Computed values

CaAg2GeO4 (I-42m), +2.4% uniaxial strain along [100] | LDA | effective mass of electrons 0.22 m_e
spinel MgCo2O4, Fd-3m input geometry | r2SCAN | isotropic aggregate V_S 4.013 km/s | θ_D from the mean sound velocity 634.1 K
tetragonal In2GaSb3 (I-4m2) | PBEsol | formation energy -0.07 eV/atom
Mg10GeBi (C2), +2.4% biaxial strain in the (001) plane, other dimensions held | MACE-MPA-0 (machine-learned potential) | strain-induced change in total energy 6.996 meV per atom | average in-plane stress (tensile positive) 1.919 GPa
Bi2P2SeS3Te2, sheet | revPBE | computed minimum direct band gap 0.598 eV
monoclinic Sr2LaTaAs4 (C2/m), +0.5% axial strain in the [010] direction | PBE | longest Sr bond length in the first coordination shell 3.237 angstrom | mean ε_trans -0.138 %
trigonal FeNi3Si2 (P-3m1) | PBE | mean density of states in a window of roughly ±0.2 eV centred on E_F 0.573 states/eV per atom | spin polarisation near the Fermi level -5.12 % | maximum site-projected spin moment 1.019 μ_B
trigonal Ba3SrNb2O9 (P-3m1) | PBEsol | density 5.928 g/cm^3 | mean nearest-neighbour distance 2.157 angstrom | length of lattice vector a 5.899 angstrom | c-axis lattice parameter 7.711 angstrom | average of the 6 shortest interatomic distances from the Nb site 2.014 angstrom
hexagonal SnReS4 (P-6m2) | LDA (VWN) | mean density of states in a window of roughly ±0.2 eV centred on E_F 0.381 states/eV per atom
tetragonal Li2CaSi (P4/mmm), P4/mmm configuration, 33% heteroatomic pairs | PBEsol (remark: doubtful: it includes the strain energy of another functional's geometry) | energy relative to the Fm-3m ordering 338.3 meV per atom
rhombohedral CsRbPtCl3Br3 (R3m) | PBE | formation energy -1.22 eV/atom
orthorhombic In3As2Sb (Imm2) | PET-OMAD-S (machine-learned potential) | cell volume per atom 30.2 Å^3/atom